| formula | system | method | remark | result |
|---|---|---|---|---|
| Pca2₁ ZrO2 with 6.25% Sc on cation sites, compensated by vacancies on 1.56% of O sites | (001) film, in-plane biaxial strain -2%, a single quasi-random Zr30Sc2O63 configuration, best (lowest) unconstrained path found for reversing P in 32 f.u. | r²SCAN | not checked against measurements; the path passes a structure below both polar states | polarisation switching barrier 25.8 meV per formula unit |
| wurtzite AlN with 4.17% Yb on the cation sublattice | σ = 0, Al46Yb2N48 SQS (one configuration), homogeneous P reversal, wurtzite → h-BN-like → inverted wurtzite | r2SCAN+rVV10 | not checked against measurements | polarisation switching barrier 219.6 meV per formula unit; E_reversed − E_initial (dopants fixed in place) 0.0 meV per formula unit; half of the polarisation reversal 2P_s along the c-axis 131.9 μC/cm2 |
| polar Pca2₁ phase of HfO2 with 6.25 cat.% Ce | (111) film, in-plane biaxial strain +1%, a single quasi-random Hf30Ce2O64 configuration, best (lowest) unconstrained path found for reversing P in 32 f.u. | LDA | not checked against measurements | polarisation switching barrier 57.7 meV per formula unit |
| Pca2₁ ZrO2 with In on 3.12% and Ta on 3.12% of the cation sites | cell relaxed to zero stress, single Zr30InTaO64 SQS, all units switched together via the tetragonal structure | GGA-PBEsol | not checked against measurements | polarisation switching barrier 41.1 meV per formula unit; E_reversed − E_initial (dopants fixed in place) -0.7 meV per formula unit; half of the polarisation reversal 2P_s along the c-axis 54.2 μC/cm2 |
| polar orthorhombic (Pca21) ZrO2 with Ba on 3.12% of the cation sites and compensating vacancies on 1.56% of the O sites | (111) film at +2% biaxial strain, one quasi-random Zr31BaO63 cell, uniform polarization reversal with oxygen crossing the cation planes, through Pbcm | r²SCAN | not checked against measurements | polarisation switching barrier 149.3 meV per formula unit; E_reversed − E_initial (dopants fixed in place) 1.4 meV per formula unit; half of the polarisation reversal 2P_s along the c-axis 69.9 μC/cm2 |
| polar orthorhombic (Pca21) HfO2 | (101) film at -1% biaxial strain, uniform polarization reversal with oxygen crossing the cation planes, through Pbcm | LDA | not checked against measurements | polarisation switching barrier 158.4 meV per formula unit; half of the polarisation reversal 2P_s along the c-axis 66.6 μC/cm2 |
| wurtzite Ga0.75Sc0.25N with 2.08% Y on the cation sublattice | σ = 0, Ga35Sc12YN48 SQS (one configuration), homogeneous P reversal, wurtzite → h-BN-like → inverted wurtzite | r2SCAN+rVV10 | not checked against measurements | polarisation switching barrier 257.9 meV per formula unit; E_reversed − E_initial (dopants fixed in place) 4.7 meV per formula unit |
| wurtzite-structure AlN containing 8.33 at.% calcium and 8.33 at.% silicon relative to total cations | (0001) film, in-plane biaxial strain +1%, a single quasi-random Al40Ca4Si4N48 configuration, best (lowest) unconstrained path found for reversing P in 48 f.u. | HSE06 on r2SCAN+rVV10 geometries | not checked against measurements | polarisation switching barrier 74.4 meV per formula unit |
| polar orthorhombic HfO2 (space group Pca2_1) with 3.12% of the cations replaced by Y and 1.56% of the anions replaced by F | zero stress, single Hf31YO63F SQS, lowest-energy unconstrained switching path found, 32 f.u. reversed | HSE06 on r2SCAN+rVV10 geometries | not checked against measurements | polarisation switching barrier 68.0 meV per formula unit |
| polar Pca2₁ phase of Hf0.5Zr0.5O2 with 6.25 cat.% Ce | (001) film, -2% biaxial strain, Hf15Zr15Ce2O64 SQS cell, homogeneous polarization switching with polar and spacer layers interchanged | GGA-PBEsol | not checked against measurements | polarisation switching barrier 46.0 meV per formula unit; E_reversed − E_initial (dopants fixed in place) -0.5 meV per formula unit; half of the polarisation reversal 2P_s along the c-axis 57.3 μC/cm2 |
| wurtzite-structure GaN containing 16.7 at.% zinc and 16.7 at.% silicon relative to total cations | σ = 0, Ga32Zn8Si8N48 SQS (one configuration), homogeneous P reversal, wurtzite → h-BN-like → inverted wurtzite | GGA-PBEsol | not checked against measurements | polarisation switching barrier 450.0 meV per formula unit; E_reversed − E_initial (dopants fixed in place) 1.6 meV per formula unit; half of the polarisation reversal 2P_s along the c-axis 136.9 μC/cm2 |
| wurtzite GaN with 16.7% B on the cation sublattice | (0001) film, in-plane biaxial strain -3%, a single quasi-random Ga40B8N48 configuration, best (lowest) unconstrained path found for reversing P in 48 f.u. | r2SCAN+rVV10 | not checked against measurements | polarisation switching barrier 118.8 meV per formula unit |